[LAK on r2SCAN geometries] amorphous InGaZnO4 of low density (5.53 g/cm³), O atom (neighbours Zn at 1.87 Å (which has 4 O), Zn at 1.89 Å (4 O), In at 2.12 Å (5 O); 2.62 Å from the defect) at interstitial H (charge 0; as H on metal; nearest metals Zn at 1.7 Å, In at 2.4 Å, Zn at 2.7 Å, Zn at 3.0 Å and Zn at 3.8 Å) (remark: a learned potential made the glass; the structure isn't a minimum in HSE06; this form is never the stable one in HSE06): isotropic component of the ¹⁷O hyperfine tensor = -32.7 MHz, ¹⁷O hyperfine principal value (smallest in magnitude) = -9.0 MHz, intermediate-magnitude principal value of the ¹⁷O hyperfine tensor = -9.3 MHz, ¹⁷O hyperfine principal value (largest in magnitude) = -79.9 MHz
[HSE06 on r2SCAN geometries] non-crystalline In–Ga–Zn oxide with [In]:[Ga]:[Zn] = 2:1:1, O atom (neighbours Ga at 1.90 Å (which has 3 O), Zn at 2.02 Å (4 O), In at 2.21 Å (6 O), In at 2.22 Å (6 O); 2.51 Å from the defect) at an O vacancy (charge +1; the missing O was bonded to 1 In and 2 Ga; nearest metals Ga at 1.8 Å, In at 2.0 Å, Ga at 2.2 Å, Zn at 3.4 Å and In at 3.6 Å) (remark: not checked against measurements; a learned potential made the glass; this form is never the stable one in HSE06): isotropic component of the ¹⁷O hyperfine tensor = -45.8 MHz, ¹⁷O hyperfine principal value (smallest in magnitude) = -37.9 MHz, intermediate-magnitude principal value of the ¹⁷O hyperfine tensor = -38.2 MHz, ¹⁷O hyperfine principal value (largest in magnitude) = -61.4 MHz
[r2SCAN] non-crystalline In–Ga–Zn oxide with [In]:[Ga]:[Zn] = 1:2:1, O atom (neighbours Ga at 1.80 Å (which has 3 O), Ga at 1.80 Å (4 O); 2.93 Å from the defect) at an O vacancy (charge +1; the missing O was bonded to 3 Ga; nearest metals Ga at 1.8 Å, Ga at 1.8 Å, Ga at 2.4 Å, Ga at 3.3 Å and Zn at 3.4 Å) (remark: not checked against measurements; a learned potential made the glass; this form is never the stable one in HSE06): isotropic component of the ¹⁷O hyperfine tensor = -49.0 MHz, ¹⁷O hyperfine principal value (smallest in magnitude) = -28.5 MHz, intermediate-magnitude principal value of the ¹⁷O hyperfine tensor = -29.4 MHz, ¹⁷O hyperfine principal value (largest in magnitude) = -89.2 MHz
[HSE06 on r2SCAN geometries] non-crystalline In–Ga–Zn oxide with [In]:[Ga]:[Zn] = 5:1:3, O atom (neighbours Zn at 1.95 Å (which has 4 O), Zn at 2.08 Å (5 O), In at 2.20 Å (5 O), In at 2.22 Å (6 O); 2.41 Å from the defect) at interstitial H (charge 0; as H on metal; nearest metals Zn at 1.8 Å, In at 2.0 Å, In at 2.7 Å, Zn at 2.9 Å and Zn at 3.6 Å) (remark: a learned potential made the glass; the structure isn't a minimum in HSE06; this form is never the stable one in HSE06): isotropic component of the ¹⁷O hyperfine tensor = -41.0 MHz, ¹⁷O hyperfine principal value (smallest in magnitude) = -10.0 MHz, intermediate-magnitude principal value of the ¹⁷O hyperfine tensor = -10.0 MHz, ¹⁷O hyperfine principal value (largest in magnitude) = -102 MHz
[LAK on r2SCAN geometries] amorphous In-Ga mixed oxide with a molar In-to-Ga ratio of 1:5, O atom (neighbours Ga at 1.81 Å (which has 5 O), Ga at 1.89 Å (3 O), Ga at 2.09 Å (5 O); 3.28 Å from the defect) at an O vacancy holding one H (charge 0; as H on metal; the missing O was bonded to 3 Ga; nearest metals Ga at 1.9 Å, Ga at 1.9 Å, Ga at 2.0 Å, Ga at 3.1 Å and Ga at 3.6 Å) (remark: not checked against measurements; a learned potential made the glass; this form is never the stable one in HSE06): isotropic component of the ¹⁷O hyperfine tensor = -31.3 MHz, ¹⁷O hyperfine principal value (smallest in magnitude) = -21.7 MHz, intermediate-magnitude principal value of the ¹⁷O hyperfine tensor = -21.9 MHz, ¹⁷O hyperfine principal value (largest in magnitude) = -50.4 MHz
[r2SCAN] amorphous In-Ga-Zn oxide (In:Ga:Zn = 1:4:1), O atom (neighbours Ga at 1.82 Å (which has 3 O), Ga at 1.85 Å (4 O), Zn at 2.10 Å (5 O); 3.15 Å from the defect) at an O vacancy (charge +1; the missing O was bonded to 3 Ga; nearest metals Ga at 1.7 Å, Ga at 1.9 Å, Ga at 2.6 Å, Zn at 3.4 Å and Ga at 3.4 Å) (remark: not checked against measurements; a learned potential made the glass; this form is never the stable one in HSE06): isotropic component of the ¹⁷O hyperfine tensor = -17.5 MHz, ¹⁷O hyperfine principal value (smallest in magnitude) = -3.3 MHz, intermediate-magnitude principal value of the ¹⁷O hyperfine tensor = -3.6 MHz, ¹⁷O hyperfine principal value (largest in magnitude) = -45.5 MHz
[HSE06 on r2SCAN geometries] non-crystalline In–Ga–Zn oxide with [In]:[Ga]:[Zn] = 2:3:1, O atom (neighbours Zn at 1.97 Å (which has 4 O), In at 2.13 Å (5 O), In at 2.25 Å (6 O), In at 2.49 Å (4 O); 2.1 Å from the defect) at an O vacancy (charge +1; the missing O was bonded to 2 In and 1 Ga; nearest metals In at 1.7 Å, Ga at 1.8 Å, In at 2.5 Å, Ga at 2.9 Å and Zn at 3.0 Å) (remark: not checked against measurements; a learned potential made the glass; this form is never the stable one in HSE06): isotropic component of the ¹⁷O hyperfine tensor = -85.0 MHz, ¹⁷O hyperfine principal value (smallest in magnitude) = -72.0 MHz, intermediate-magnitude principal value of the ¹⁷O hyperfine tensor = -72.0 MHz, ¹⁷O hyperfine principal value (largest in magnitude) = -112 MHz
[r2SCAN] non-crystalline In–Ga–Zn oxide with [In]:[Ga]:[Zn] = 3:2:1, O atom (neighbours Ga at 1.86 Å (which has 4 O), In at 2.13 Å (4 O), In at 2.44 Å (6 O), In at 2.44 Å (6 O); 2.93 Å from the defect) at an O vacancy (charge +1; the missing O was bonded to 3 In and 1 Ga; nearest metals In at 1.9 Å, In at 2.3 Å, In at 2.5 Å, Ga at 2.8 Å and In at 3.8 Å) (remark: not checked against measurements; a learned potential made the glass; it may ionize in a larger cell; this form is never the stable one in HSE06): isotropic component of the ¹⁷O hyperfine tensor = -49.9 MHz, ¹⁷O hyperfine principal value (smallest in magnitude) = -38.7 MHz, intermediate-magnitude principal value of the ¹⁷O hyperfine tensor = -39.0 MHz, ¹⁷O hyperfine principal value (largest in magnitude) = -72.1 MHz
[r2SCAN] amorphous Ga-Zn mixed oxide with a molar Ga-to-Zn ratio of 5:1, O atom (neighbours Ga at 1.87 Å (which has 4 O), Ga at 1.90 Å (3 O), Zn at 2.05 Å (4 O), Zn at 2.23 Å (5 O); 3.41 Å from the defect) at an O vacancy (charge +1; the missing O was bonded to 3 Ga; nearest metals Ga at 2.0 Å, Ga at 2.4 Å, Ga at 2.5 Å, Ga at 3.1 Å and Zn at 3.5 Å) (remark: not checked against measurements; a learned potential made the glass; this form is never the stable one in HSE06): isotropic component of the ¹⁷O hyperfine tensor = -87.0 MHz, ¹⁷O hyperfine principal value (smallest in magnitude) = -76.0 MHz, intermediate-magnitude principal value of the ¹⁷O hyperfine tensor = -77.0 MHz, ¹⁷O hyperfine principal value (largest in magnitude) = -108 MHz
[LAK on r2SCAN geometries] non-crystalline In–Ga–Zn oxide with [In]:[Ga]:[Zn] = 3:1:1, O atom (neighbours Zn at 2.09 Å (which has 4 O), In at 2.14 Å (4 O), In at 2.15 Å (6 O), In at 2.33 Å (5 O); 2.88 Å from the defect) at an O vacancy (charge +1; the missing O was bonded to 4 In; nearest metals In at 2.1 Å, In at 2.2 Å, In at 2.5 Å, In at 2.6 Å and In at 3.6 Å) (remark: not checked against measurements; a learned potential made the glass; the structure isn't a minimum in HSE06; this form is never the stable one in HSE06): isotropic component of the ¹⁷O hyperfine tensor = -37.4 MHz, ¹⁷O hyperfine principal value (smallest in magnitude) = -26.6 MHz, intermediate-magnitude principal value of the ¹⁷O hyperfine tensor = -26.9 MHz, ¹⁷O hyperfine principal value (largest in magnitude) = -58.8 MHz
[HSE06 on r2SCAN geometries] non-crystalline In–Ga–Zn oxide with [In]:[Ga]:[Zn] = 1:1:4, O atom (neighbours Zn at 1.88 Å (which has 4 O), In at 2.06 Å (3 O), In at 2.14 Å (5 O); 2.91 Å from the defect) at an O vacancy holding one H (charge 0; as H on metal; the missing O was bonded to 2 In and 2 Zn; nearest metals In at 1.9 Å, In at 2.2 Å, Zn at 2.3 Å, Zn at 2.5 Å and In at 3.5 Å) (remark: not checked against measurements; a learned potential made the glass; it may ionize in a larger cell; this form is never the stable one in HSE06): isotropic component of the ¹⁷O hyperfine tensor = -63.2 MHz, ¹⁷O hyperfine principal value (smallest in magnitude) = -50.7 MHz, intermediate-magnitude principal value of the ¹⁷O hyperfine tensor = -51.1 MHz, ¹⁷O hyperfine principal value (largest in magnitude) = -87.7 MHz
[r2SCAN] non-crystalline In–Ga–Zn oxide with [In]:[Ga]:[Zn] = 5:1:6, O atom (neighbours Zn at 1.96 Å (which has 4 O), Zn at 1.99 Å (4 O), Zn at 2.04 Å (4 O), Zn at 2.07 Å (4 O); 2.34 Å from the defect) at interstitial H (charge 0; as H on metal; nearest metals Zn at 1.7 Å, Zn at 2.0 Å, Zn at 2.5 Å, In at 2.6 Å and Zn at 3.0 Å) (remark: a learned potential made the glass; the structure isn't a minimum in HSE06; this form is never the stable one in HSE06): isotropic component of the ¹⁷O hyperfine tensor = -39.0 MHz, ¹⁷O hyperfine principal value (smallest in magnitude) = -7.0 MHz, intermediate-magnitude principal value of the ¹⁷O hyperfine tensor = -8.0 MHz, ¹⁷O hyperfine principal value (largest in magnitude) = -102 MHz